Simulation summary

- missing O atom near the interface of amorphous SiO₂ with amorphous InGaZnO₄, atomistic model 2, 5.4 Å into the amorphous SiO2 from interface 1, total charge 0, reaction: Si-Si + HF → Si-F + H-Si: DFT (r2SCAN) (remark: one path at one site in one model; only H's modes are counted; not checked against measurements) ΔZPE of the forward barrier for H -0.132 eV, zero-point energy contribution to the forward reaction barrier for deuterium -0.094 eV, zero-point energy correction to the reverse barrier for hydrogen -0.109 eV, ΔZPE of the reverse barrier with deuterium -0.077 eV, change in reaction energy due to zero-point energy, for hydrogen -0.024 eV, zero-point energy correction to the reaction energy, with deuterium -0.017 eV
- Mo (No. 229), solute Ru on the (110) surface, unreconstructed vicinal (5 4 -1) surface, steps along [1-11], terrace width 11.5 Å, one Ru per 8.1 Å of step length, Ru adatom at a terrace site: DFT-PBEsol height relative to the unrelaxed terrace 1.69 Å, minimum Ru-Mo distance 2.36 Å
- glassy InGaZnO₄, In atom (bonded to 5 O; 3.89 Å from the defect) at an O vacancy holding one H (charge -1; as H on metal; the missing O was bonded to 1 In, 1 Ga and 1 Zn; nearest metals In at 1.6 Å, Ga at 1.7 Å, Zn at 2.5 Å, Zn at 2.7 Å and Ga at 3.7 Å): LAK on r2SCAN geometries (remark: such values missed their lab check, which had only other elements; a learned potential made the glass; metals trap two of the electrons, and in HSE06 such forms are almost never as stable as charge +1) QCC C_Q for In-115 -160 MHz
- 4H-SiC, selenium at the carbon position, 4H structure, h site of the C sublattice, charge-neutral defect: DFT-PBEsol (remark: from a small supercell, whose images affect the defect strongly) on-site force constant of Se along the softest direction 15.4 eV/Å², intermediate principal value of the onsite force-constant tensor Φii of the selenium atom 20.2 eV/Å², largest eigenvalue of the on-site force-constant matrix of Se 20.2 eV/Å²
- reaction RhCl3* + Si* → RhCl2* + SiCl* on Si-terminated MnP-type RhSi(011) (axes b < a < c): harmonic transition-state theory on r2SCAN+rVV10//rev-vdW-DF2 (remark: the same calculation in rev-vdW-DF2 missed its lab check on barriers; the saddle has no imaginary mode on a rigid slab; the barrier may be too low, as DFT didn't follow the whole path) log10 k_fwd (s⁻¹ per site, unit coverages) at 200 °C 9.8, log10 k_fwd (s⁻¹ per site, unit coverages) at 300 °C 10.3, log10 k_fwd (s⁻¹ per site, unit coverages) at 400 °C 10.6, log10 kb (s⁻¹ per site, unit coverages) at 300 °C 5.4
- gas-phase reaction TiCp(OMe)3 + HF → TiF(OMe)3 + CpH: transition-state theory on PBE0-D3(BJ) (remark: not checked against measurements; the barrier from the reactants' complex may be much higher) decadic logarithm of the rate per molecule (s⁻¹) at T = 200 °C with 100 Pa of the co-reactant -2.4, decadic logarithm of the rate per molecule (s⁻¹) at T = 300 °C with 100 Pa of the co-reactant -1.5, decadic logarithm of the rate per molecule (s⁻¹) at T = 400 °C with 100 Pa of the co-reactant -0.9
- the aqueous reaction HCl + Zn(OH)(OZn(OH)(H2O)2)(H2O)2 → ZnCl(OH)(H2O)2 + Zn(OH)2(H2O)2, undissociated molecules at 1 mol/L in pure water, no explicit solvent: ωB97M-V/C-PCM//B3LYP-D4 (remark: checked against only a few measurements) reaction Gibbs energy ΔrG at 25 °C -33.4 kJ mol⁻¹
- CH3C adsorbed on W(110): optB88-vdW//rev-vdW-DF2 (remark: the same calculation in rev-vdW-DF2 missed its lab check) energy of formation from CH₄(g) and H₂(g) 0.48 eV